Calculated properties

| formula | symmetry | system | functional | remark | result | measured |
|---|---|---|---|---|---|---|
| Mn2CoCd | F-43m, No. 216 | - | DFT (r2SCAN) | not the ground state; doubtful | formation energy 0.22 eV/atom | - |
| Ti4Ru2CoCu | Amm2, No. 38 | - | rev-vdW-DF2 | - | mean density of states in a window of roughly ±0.2 eV centred on EF 0.765 states/eV per atom | - |
| LaNi | Cmcm, No. 63 | +2% biaxial strain in the (001) plane | DFT (r2SCAN) | - | mean density of states in a window of roughly ±0.2 eV centred on EF 0.858 states/eV per atom; ⟨vF⟩ 3.888 10⁵ m/s; elastic strain energy 2.564 meV/atom; mean in-plane stress σ∥ (positive = tensile) 0.850 GPa | - |
| Ba6GaBiSb | P-6, No. 174 | - | hybrid DFT (HSE06) | - | mean density of states in a window of roughly ±0.2 eV centred on EF 0.782 states/eV per atom | - |
| HfMn2Ga5 | I4/mmm | spins alternating (110) planes | DFT (r2SCAN) | - | volume 15.5 Å^3/atom | - |
| LuCuCdAs2 | P3m1, No. 156 | on the lattice of LuCuZnAs2 | HSEsol | - | theoretical smallest valence-to-conduction band gap at the same k-point 1.351 eV | - |
| HfNi6Ge6 | P6/mmm | +1.5% biaxial strain in the (0001) plane, other dimensions held | hybrid DFT (HSE06) | - | theoretical band gap Eg 0.00 eV | - |
| ZrS | P4/nmm, No. 129 | -1.5% biaxial strain in the (110) plane | DFT (PBEsol) | - | mean density of states in a window of roughly ±0.2 eV centred on EF 0.633 states/eV per atom; ⟨vF⟩ 5.219 10⁵ m/s; elastic strain energy 8.925 meV/atom; mean in-plane stress σ∥ (positive = tensile) -5.732 GPa | - |
| Y6OsO12 | R-3, No. 148 | - | DFT (r2SCAN) | - | volume 13.5 Å^3/atom | - |
| CaTa2O6 | C2/m, No. 12 | - | DD-r2SCANH | - | theoretical smallest valence-to-conduction band gap at the same k-point 6.940 eV | - |
| FeIr2Zn | P4/mmm, No. 123 | - | DFT (PBEsol) | not the ground state | ρ 16.11 g/cm3; average nearest-neighbor distance 2.577 angstrom; a-axis lattice constant 2.698 angstrom; lattice constant c 7.163 angstrom; average nearest-neighbor distance at the 12-coordinate Fe site 2.590 angstrom | - |
| Mn3B4 | Immm, No. 71 | +1% biaxial strain in the (010) plane | SevenNet-0 (machine-learned potential) | - | elastic strain energy 1.627 meV/atom; mean in-plane stress σ∥ (positive = tensile) 3.231 GPa | - |
| IrZn2Ge | P6_3/mmc, No. 194 | - | MACE-MPA-0 (machine-learned potential) | without LO-TO splitting | highest optical phonon frequency at Γ 229 1/cm | - |
| TiNi2Si6 | P-3m1, No. 164 | - | DFT (PBEsol) | - | mean density of states in a window of roughly ±0.2 eV centred on EF 0.402 states/eV per atom | - |
| In2HgTe2 | P2_1/m, No. 11 | - | SCAN+rVV10 | - | mean density of states in a window of roughly ±0.2 eV centred on EF 0.358 states/eV per atom | - |
| calcio-olivine (Ca2SiO4) | - | - | DFT (r2SCAN) | - | electron band mass 0.57 m_0 | - |
| Fe6PtPdNi2 | P4mm | -4.5% biaxial strain in the (001) plane, other dimensions held | HISS | - | maximum site-projected spin moment 3.282 μB | - |
| C9H8BrNS | P-1, No. 2 | - | rVV10 | - | theoretical smallest valence-to-conduction band gap at the same k-point 1.908 eV | - |
| In2GaAlN4 | Amm2 | +0.5% uniaxial strain along [100] | hybrid DFT (HSE06) | - | distance from gallium to the furthest atom in its first coordination sphere 1.977 angstrom; mean strain normal to the load axis -0.136 % | - |
| Ti3Co5 | Cmmm | - | BEEF-vdW | - | total magnetic moment per atom 0.10 Bohr magnetons per atom | - |
| ScAgNiGa | F-43m | - | DFT (r2SCAN) | - | formation energy -0.35 eV/atom | - |
| In4Ga2P3As3 | P-4m2, No. 115 | - | SG4 | - | B0 67 GPa | - |
| Rb2MoOCl5 | I4mm, No. 107 | +1% biaxial strain in the (110) plane | DFT (PBEsol) | doubtful | hole effective mass (harmonic mean over directions) 2.143 m_0 | - |
| TaIr3 | I4/mmm, No. 139 | - | DFT (r2SCAN) | - | ρ 21.16 g/cm3; average nearest-neighbor distance 2.745 angstrom; a-axis lattice constant 3.902 angstrom; lattice constant c 15.62 angstrom; shortest interatomic distance involving Ir 2.743 angstrom | TaIr3 (Pm-3m): density 20.6 g/cm³ (approximate) |